First-principles data

Calculations on the N-for-O substitution in amorphous In-Ga oxide with 1 In to every 5 Ga with HSE06 (relaxed in HSE06) (remark: a learned potential made the glass; not checked against measurements, and a related check on crystals missed) yield a σ(ΔE_rxn) over sites for filling V_O from ½N2 (q = 0 → -1, E_F = E_C) of 0.59 eV.
Calculations on an In atom (bonded to 6 O at 2.04 to 2.53 Å) in amorphous InGaZnO_x (In/Ga/Zn molar ratio 2/1/1) (no defects, quench #8) with LAK on r2SCAN geometries (remark: such values missed their lab check, which had only other elements; a learned potential made the glass) yield a C_Q(¹¹⁵In) of -259 MHz.